Computed values

CaScBi (space group I4/mmm) by DFT-r2SCAN => formation energy per atom -0.83 eV/atom